formula	symmetry	method	calculated VBM–CBM gap [eV]
Bi1 Ca2 Mg2 P2 Sb1 Sr2	Cm	LDA	0.6